{"compound": "Ga₅P₄As", "space_group": "I4̄m2", "method": "GFN1-xTB (tight binding)", "softest optical mode frequency at q = 0 (negative if unstable) [1/cm]": 60.49}
{"compound": "Y₂IrSi", "space_group": "Amm2", "system": "+2% uniaxial strain along [001]", "method": "PBEsol", "softest optical mode frequency at q = 0 (negative if unstable) [1/cm]": 93.45}
{"compound": "CaLa2Hg3", "space_group": "P4/mmm", "method": "SevenNet-0 (machine-learned potential)", "softest optical mode frequency at q = 0 (negative if unstable) [1/cm]": 31.80}
{"compound": "CsNa2LaBr6", "space_group": "R3", "method": "PET-OMat-S (machine-learned potential)", "softest optical mode frequency at q = 0 (negative if unstable) [1/cm]": 31.92}